crystal	symmetry	case	experimental value	functional	result
CoCr<sub>2</sub>P<sub>3</sub>	Pnma	-	-	r2SCAN meta-GGA	bulk elastic modulus 74 GPa
V6InSb	Pm-3	(211) surface	-	r2SCAN meta-GGA	surface formation energy 1.92 J/m2
perovskite NiLaO<sub>3</sub>	R-3c	-	density 7.219 g/cm³ (rhombohedral)	r2SCAN meta-GGA	volumetric mass density 7.24 g/cc; energy relative to competing phases -65 meV per atom; E<sub>coh</sub> 5.91 eV per atom; DOS(E<sub>F</sub>) 0.12 per eV per atom
TiSeF<sub>8</sub>	P-1	-	-	r2SCAN+rVV10	E<sub>f</sub> -2.75 eV per atom
Mn<sub>2</sub>CuO<sub>3</sub>	Cm	-	-	r2SCAN+U	bulk elastic modulus 114 GPa
SnIn<sub>2</sub>CdAs<sub>4</sub>	I-42m	(110) face	-	r2SCAN+rVV10	surface formation energy 0.69 J/m2
TiIrP	F-43m	-	-	r2SCAN meta-GGA	V/N 16.0 Å3/atom
SnInV<sub>6</sub>	Amm2	-	-	r2SCAN meta-GGA	bulk elastic modulus 119 GPa
IrLa<sub>2</sub>Ge<sub>2</sub>	I4<sub>1</sub>/amd	-	-	r2SCAN meta-GGA	E<sub>f</sub> -0.91 eV per atom
γ-CsPbI3	Pnma	-	-	G0W0@r2SCAN (with r2SCAN's spin-orbit coupling added)	theoretical spin-orbit-corrected G0W0 minimum direct gap 1.97 eV; theoretical energy difference between the lowest direct and fundamental quasiparticle gaps (G₀W₀ including spin–orbit coupling) 0.00 eV
Zr3Ir4Zn	Im-3m	(111) surface	-	r2SCAN meta-GGA	surface formation energy 1.75 J/m2
AlCdGeAs<sub>3</sub>	I-4	-	-	r2SCAN+rVV10	magnetization M 0.00 μB per atom
TiSiO<sub>4</sub>	I4<sub>1</sub>/a	-	-	r2SCAN meta-GGA	bulk elastic modulus 230 GPa
SnBaSb<sub>2</sub>S<sub>6</sub>	Cc	-	-	r2SCAN meta-GGA	E<sub>f</sub> -0.70 eV per atom
ZnCoPF	Pnma	-	-	r2SCAN+rVV10	volumetric mass density 5.63 g/cc; energy relative to competing phases 317 meV per atom; E<sub>coh</sub> 3.71 eV per atom; DOS(E<sub>F</sub>) 0.14 per eV per atom
Sr2LaCoO5	Pna21	-	-	r2SCAN+U	E<sub>f</sub> -2.76 eV per atom
In<sub>2</sub>Se<sub>3</sub>	R3m	-	-	r2SCAN+rVV10	energy released on O<sub>2</sub> uptake 4.11 eV per molecule; O<sub>2</sub> uptake by weight in the first reaction step 10.3 %
Ir<sub>2</sub>BaO<sub>5</sub>	Imma	-	-	r2SCAN meta-GGA	E<sub>f</sub> -1.47 eV per atom
Mo<sub>2</sub>Cu<sub>2</sub>O<sub>5</sub>	Pmm2	-	-	r2SCAN meta-GGA	E<sub>f</sub> -1.56 eV per atom
Y<sub>2</sub>BaTe<sub>4</sub>	Pnma	-	-	r2SCAN meta-GGA	shear modulus 22 GPa; Young modulus 56 GPa
Bi<sub>3</sub>RhCa<sub>3</sub>	Pnma	-	-	r2SCAN meta-GGA	E<sub>f</sub> -0.72 eV per atom
Bi<sub>2</sub>SiTe<sub>5</sub>	R-3m	-	-	r2SCAN+rVV10	magnetization M 0.00 μB per atom
NiPtS2	Pmc21	-	-	r2SCAN+rVV10	E<sub>f</sub> -0.48 eV per atom
ScSiBi<sub>4</sub>	P-1	-	-	r2SCAN+rVV10	E<sub>f</sub> -0.23 eV per atom